Computed values

crystal; system; functional; remark; result
zircon-type HfSiO4; Si antisite on the Hf site complexed with Si-site B, q = -1; r2SCAN; "such values missed their lab check; the frozen core may make Si's shifts 10 to 20% too large"; "initial-state chemical shift of the silicon 2p binding energy for one atom 1.2 Å from the centre of the defect, referenced to the perfect lattice 1.82 eV; initial-state Si 2p core-level binding-energy shift relative to the perfect crystal, averaged over 2 atoms 3.1 Å from the defect center 0.03 eV; initial-state chemical shift of the silicon 2p binding energy for one atom 5.0 Å from the centre of the defect, referenced to the perfect lattice -0.85 eV"
c-Si; substitutional Se complexed with substitutional Bi, q = +1; r2SCAN; "such values missed their lab check; one k-point can split like atoms by about 0.3 eV; the frozen core may make Si's shifts 10 to 20% too large"; "initial-state Si 2p core-level binding-energy shift relative to the perfect crystal, averaged over 3 atoms 2.7 Å from the defect center 1.06 eV; initial-state Si 2p core-level binding-energy shift relative to the perfect crystal, averaged over 3 atoms 3.8 Å from the defect center 0.23 eV; initial-state Si 2p core-level binding-energy shift relative to the perfect crystal, averaged over 5 atoms 3.9 Å from the defect center 0.42 eV; initial-state Si 2p core-level binding-energy shift relative to the perfect crystal, averaged over 3 atoms 4.3 Å from the defect center 0.29 eV; initial-state Si 2p core-level binding-energy shift relative to the perfect crystal, averaged over 3 atoms 4.8 Å from the defect center 0.28 eV"
4H-SiC; Si-site Ga complexed with C-site B, 4H phase, charge state 0, on the C site coordinated by 4 Si at 1.89 Å and the Si site coordinated by 4 C at 1.89 to 1.90 Å; r2SCAN; "such values missed their lab check; the frozen core may make Si's shifts 10 to 20% too large"; "initial-state ΔEB(Si 2p) w.r.t. perfect crystal (avg. of 2 atoms at r = 2.4 Å from defect center, lower-valued of 2 site types at this r) -0.47 eV; initial-state ΔEB(Si 2p) w.r.t. perfect crystal (one atom at r = 2.4 Å from defect center, higher-valued of 2 site types at this r) -0.41 eV; initial-state Si 2p core-level binding-energy shift relative to the perfect crystal, averaged over 2 atoms 3.3 Å from the defect center -0.12 eV; initial-state Si 2p core-level binding-energy shift relative to the perfect crystal, averaged over 2 atoms 3.7 Å from the defect center -0.06 eV; silicon 2p initial-state core-level shift (CLS) in binding energy with respect to the pristine crystal, for the one atom with the lower value among 2 inequivalent types 3.9 Å from the center of the defect 0.03 eV; initial-state ΔEB(Si 2p) w.r.t. perfect crystal (one atom at r = 3.9 Å from defect center, higher-valued of 2 site types at this r) 0.09 eV"